DFT results

formula & case & theory & electronic DOS in a window of about ±0.2 eV centered on the Fermi energy [states/eV per atom] \\
\hline
Ag5Al & (10-10) film, about 9 Å thick ({11-20} on the underlying hexagonal axes), with Au for the outermost Ag & vdW-DF-C09 & 0.343 \\